DFT results

When the (100) ordered In$_{0.5}$Al$_{0.5}$Sb surface in P-4m2, #115 (6.7 Å film) is calculated with PBEsol+D3 (remark: doubtful: it includes the strain energy of another functional's geometry), the surface energy is 0.71 J/m². When the (100) Ni$_{4}$Cu$_{3}$Al surface in I4/mmm, #139 (5.4 Å film) is calculated with HSE12s (remark: doubtful: it includes the strain energy of another functional's geometry), the surface energy is 1.81 J/m². We ran LDA on VTe$_{2}$ in R3m, #160 and found that its density of states within about 0.2 eV of the Fermi level is 0.823 states/eV per atom, its mean Fermi velocity is 2.008 10⁵ m/s, its spin polarisation near the Fermi level is -19.40 % and its largest spin moment on one atom is 0.539 μB. When Au substituting for Ni in L12 PtNi3 in Pm-3m (1 in 24) is calculated with PBEsol, the substitution energy is 0.66 eV. When germanium at the antimony position (Ge$_{Sb}$) (next to 1 Al and 3 In) in InAl$_{5}$P$_{4}$Sb$_{2}$ in P3m1, #156 (1 in 6) is calculated with PET-MAD-S 1.6 (machine-learned potential), the substitution energy is 0.16 eV. We ran r²SCAN+D3(BJ) on HfSnO$_{4}$ in P2/c, #13 and found that its volume is 12.0 Å³ per atom. We ran r2SCAN on Lu3ScH4O4Se4 in Cm (remark: doubtful) and found that its hole mass (harmonic mean over directions) is 0.740 m_e. Experiment gives CdS (P63mc) a work function of 4.7 eV. We ran PBEsol on the (110) surface of CdS in P42/mnm (17.5 Å film) (remark: doubtful) and found that its work function is 4.82 eV. When the (001) AcBr$_{2}$I surface in Cmcm, #63 (9.5 Å film) is calculated with PBEsol, the surface energy is 0.18 J/m². We ran HSE06 on a neutral Se interstitial in SrYAgSe3 in C2/m (36-atom cell, from the pure elements) and found that its formation energy is 0.62 eV. We ran HSE06 on ordered AgGaSe$_{0.5}$Te$_{1.5}$ in C2, #5 and found that its calculated band gap is 1.21 eV. When FeOCl-type ZrNCl is calculated with LDA (remark: doubtful), the mean electron effective mass is 0.47 electron masses. When NbPt$_{3}$ in I4/mmm, #139 is calculated with HSE06, the bulk modulus is 283 GPa. When the (010) surface of Cs2CaClI3 in Immm (12.1 Å film) is calculated with HSE06, the ionization potential is 6.25 eV. We ran TASK on Ti substituting for Te (4-fold site) in Ga2Te5 in I4/m (1 in 40) and found that its net spin moment of the cell is 2 μB and its largest spin moment on one atom is 1.488 μB. We ran HSEsol on the (100) Pb$_{2}$SnSSe$_{2}$ surface in Imm2, #44 (8.5 Å film) and found that its electron affinity is 3.45 eV. We ran vdW-DF-cx on Sn$_{2}$Si$_{5}$ in C2/m, #12 and found that its calculated gap between filled and empty levels is 0.100 eV. We ran LDA on a neutral gallium vacancy (V$_{Ga}$) in Y$_{3}$GaN in Pm-3m, #221 (40-atom cell, from the pure elements) (remark: doubtful: it includes the strain energy of another functional's geometry) and found that its formation energy is 4.19 eV. When Pt$_{2}$Ni$_{3}$Cu$_{5}$ in P-6m2, #187 is calculated with PBEsol, the density of states within about 0.4 eV of the Fermi level is 1.022 states/eV per atom. When CsLiHgSe$_{2}$ in I-4m2, #119 is calculated with N12, the mean electron effective mass is 0.15 electron masses. When the (0001) surface of ZnIr2Sn2 in P-3m1 (11.0 Å film) is calculated with r²SCAN+rVV10, the density of states within about 0.2 eV of the Fermi level is 0.360 states/eV per atom. We ran PBEsol on LaY4Ag in P4/mmm and found that its volume is 29.0 Å³ per atom. We ran PBEsol on Zr$_{2}$IrCo in R-3m, #166 and found that its density of states within about 0.4 eV of the Fermi level is 0.761 states/eV per atom and its largest spin moment on one atom is 1.121 μB. We ran HISS on the (110) surface of Ti5Ru3 in P4/mmm (8.6 Å film) and found that its calculated band gap is 0.00 eV. We ran BEEF-vdW on a neutral H interstitial in Ba3Sc2NbO9 in P-3m1 (30-atom cell, from the pure elements) (remark: doubtful: it includes the strain energy of another functional's geometry) and found that its formation energy is -1.09 eV. We ran r2SCAN on a neutral palladium vacancy (V$_{Pd}$) (site 2 of 3) in Ba$_{2}$SrPd$_{4}$Sn$_{3}$ in P-4m2, #115 (30-atom cell) and found that its density of states within about 0.4 eV of the Fermi level is 0.584 states/eV per atom. We ran r2SCAN on MnRh2Al3 in P4/mmm (remark: doubtful) and found that its lowest optical phonon at the zone centre (negative if imaginary) is 118.1 cm⁻¹. We ran SevenNet-0 (machine-learned potential) on the (110) surface of Ti2Ag3 in P4/nmm (7.1 Å film) and found that its surface energy is 1.05 J/m². We ran HSE03 on the (010) Ir$_{7}$Rh$_{3}$ surface in C2/m, #12 (7.6 Å film) and found that its calculated band gap is 0.00 eV. When gold at the palladium position (Au$_{Pd}$) in Cu3Au-type PdCu$_{3}$ (1 in 8) is calculated with PBEsol, the density of states within about 0.4 eV of the Fermi level is 0.342 states/eV per atom. As measured, Sb2Se3 (Pnma) has an electron mass of 2.2 m_e. When Sb$_{2}$Se$_{3}$ in P2$_{1}$/c, #14 is calculated with rVV10, the mean electron effective mass is 0.24 electron masses. When a neutral tin-on-sulfur antisite defect (Sn$_{S}$) (site 1 of 2) in Cu$_{2}$CdSnS$_{3}$Se in Cm, #8 (32-atom cell, from the pure elements) is calculated with HSE06 (remark: doubtful: it includes the strain energy of another functional's geometry), the formation energy is 3.00 eV.